ordered Mg₀.₅Zn₀.₅O (space group R3̄m), (112̄0) face, slab thickness = 6.0 Å
functional: DFT-PBE
conduction band minimum below the vacuum level: 3.46 eV

zircon-type HfSiO₄, (1 1 0) face, slab thickness = 4.7 Å
functional: DFT-PBEsol
conduction band minimum below the vacuum level: 3.84 eV

theta-Al₂O₃, (1 0 0) face, slab thickness = 5.8 Å
functional: WC
conduction band minimum below the vacuum level: 3.00 eV
experiment: Al2O3 (phase not stated): electron affinity 1.92 eV

lithium carbide LiC (space group Immm), (0 1 0) face, slab thickness = 21.7 Å
functional: DFT-PBEsol
conduction band minimum below the vacuum level: 3.66 eV

MgSnIBr₅, two-dimensional crystal
functional: DFT-HSE06
remark: doubtful
conduction band minimum below the vacuum level: 5.04 eV

InSb₃Se₃TeS₂, two-dimensional crystal
functional: rev-vdW-DF2
remark: doubtful
conduction band minimum below the vacuum level: 4.75 eV

brookite TiO₂, (0 1 0) face, slab thickness = 13.9 Å
functional: DFT-HSE06
conduction band minimum below the vacuum level: 5.04 eV
experiment: TiO2 (rutile, P42/mnm): electron affinity 4 eV

ZnSnAsSb (space group R3m), (112̄0) face, slab thickness = 8.5 Å
functional: DFT-PBEsol
conduction band minimum below the vacuum level: 4.45 eV

In₂AlP₂As (space group P3m1), (112̄0) face, slab thickness = 8.3 Å
functional: HSE06@PBE
conduction band minimum below the vacuum level: 3.69 eV

potassium gold germanide K₃AuGe₄ (space group Pmmn), (1 0 0) face, slab thickness = 16.4 Å
functional: DFT-PBEsol
conduction band minimum below the vacuum level: 2.84 eV

m-HfO₂, (0 0 1) face, slab thickness = 5.2 Å
functional: DFT-PBE
conduction band minimum below the vacuum level: 2.93 eV
experiment: HfO2 (phase not stated): electron affinity 2.5 eV

chalcopyrite MgGeAs₂, (1 1 0) face, slab thickness = 4.2 Å
functional: DFT-PBEsol
conduction band minimum below the vacuum level: 4.32 eV

rutile MnF₂, (0 0 1) face, slab thickness = 9.9 Å
functional: HSE03
remark: not the ground state
conduction band minimum below the vacuum level: 2.44 eV

Ga₂GeTe (space group R3m), (112̄0) face, slab thickness = 8.3 Å
functional: r²SCAN+D3(BJ)
conduction band minimum below the vacuum level: 4.08 eV

antifluorite Li₂Te (space group Fm3̄m), (1 1 1) face, slab thickness = 14.9 Å
functional: DFT-PBEsol
conduction band minimum below the vacuum level: 1.88 eV

SiS₂, (110)-oriented film, t ≈ 14 Å, outermost S atoms replaced with Te
functional: DFT-r2SCAN
conduction band minimum below the vacuum level: 4.15 eV

lithium silver chloride LiAg₃Cl₄ (space group C2/m), (1 0 0) face, slab thickness = 6.4 Å
functional: DFT-PBE
conduction band minimum below the vacuum level: 3.84 eV

CaCd2P2 (space group P-3m1), (11-20) surface, 8.6 Å film
functional: DFT-PBE
conduction band minimum below the vacuum level: 3.64 eV

Ga₂NAs (space group P3m1), (112̄0) face, slab thickness = 7.1 Å
functional: DFT-PBEsol
conduction band minimum below the vacuum level: 4.37 eV

Al₂InGaTeSe₃ (space group Cm), two-dimensional crystal, layer number N = 1
functional: HSE06@PBE
remark: doubtful
conduction band minimum below the vacuum level: 3.68 eV

yttrium scandium indium nitride YSc₂InN₄ (space group I4/mmm), (1 0 0) face, slab thickness = 9.3 Å
functional: RPBE
conduction band minimum below the vacuum level: 2.28 eV

gamma-HAlO₂ (space group Cmc2₁), two-dimensional crystal, 2L
functional: PBE+D3
conduction band minimum below the vacuum level: 0.95 eV

In2GaAlN4 (space group Cm), (010) surface, 6.7 Å film
functional: DFT-PBE
conduction band minimum below the vacuum level: 4.45 eV

In₂NP (space group P3m1), (112̄0) face, slab thickness = 9.5 Å
functional: WC
conduction band minimum below the vacuum level: 4.73 eV